| Compound | Space group | Functional | Remark | Result |
|---|---|---|---|---|
| K1 S4 Si1 Yb1 | #4 | r²SCAN | - | number of electrons in occupied 3p states per S atom 4.7; S 3p-band center vs. VBM (occupied states) -1.82 eV |
| Al5 Cu1 Sc6 | #65 | r²SCAN | - | σ_abs/V for a small spherical nanoparticle in water at λ = 400–700 nm 15 μm²/μm³; σ_abs/V for a small spherical nanoparticle in water at λ = 700–1350 nm 3.5 μm²/μm³ |
| C14H10CuN4O6S2 | P-1 | r2SCAN+rVV10 | - | formation energy per atom -0.3 eV atom⁻¹ |
| Ge2 Pt1 Y1 | #71 | r²SCAN | - | elastic tensor component C44 73.0 GPa; elastic tensor component C55 39.8 GPa; elastic tensor component C66 56.9 GPa |
| Ac1 K3 O6 Pr2 | #12 | r²SCAN | 4f levels left out | energy above the convex hull 3 meV atom⁻¹; mass density 5.31 g/cm^3; DFT+SOC formation energy -2.770 eV atom⁻¹ |
| Br1 Cs1 F2 Sn1 | #8 | r2SCAN+rVV10 | - | average Cs Bader charge 0.88 e; average Sn Bader charge 1.46 e; average Br Bader charge -0.72 e; average F Bader charge -0.81 e |
| Cr2 Ta1 Te6 | #12 | HSE06 | - | calculated electronic band gap 0.0 eV |
| CdSO3 (cadmium sulfite) | #148 | r²SCAN | - | density of states effective mass for electrons 0.67 m_0; effective DOS Nc (T = 300 K) 1.4e+19 per cm³; energy separation to the next conduction band 0.79 eV; valence-band hole effective mass 7.8 m_0; hole density-of-states effective mass 12 m_0; effective density of states in the valence band at 300 K 1.1e+21 per cm³ |
| La4N2S | C2/m | r²SCAN | - | formation energy per atom -1.5 eV atom⁻¹ |
| Ca4 Sb1 Sn1 | #123 | r²SCAN | - | ρ × λ (worst axis) 36.2 ×10⁻¹⁶ Ω m² |
| Cd2 Cs2 Sn1 Te4 | #12 | r2SCAN+rVV10 | - | Vzz(Cs) -2.80 ×10²¹ V/m²; asymmetry parameter η of the Cs EFG tensor 0.06; Cs NQCC (absolute value) 0.232 MHz; highest Cs NQR frequency 0.050 MHz; Vzz(Cd) -5.71 ×10²¹ V/m²; asymmetry parameter η of the Cd EFG tensor 0.52 |
| Au1 Ba1 O6 Se2 | #15 | r²SCAN | - | abs(m_spin) on Au (SOC) 0.45 μ_B |